DFT results

the reaction N2H4* + O* → NH2NH* + OH* on Ru(10-11)
functional: RPBE//rev-vdW-DF2
remark: not checked against measurements
reaction energy (each species adsorbed separately): -0.11 eV

elemental silicon (Si) (space group Fd$\bar{3}$m), cleavage fracture on (111) planes, reconstructed surfaces, 3.85 Å × 6.66 Å periodic cell, split where the atomic layer spacing is 2.36 Å
functional: r2SCAN+rVV10 on r2SCAN geometries
remark: not checked against measurements
relaxed work of separation (both faces together, for the lowest structure found in r2SCAN): 3.22 J/m²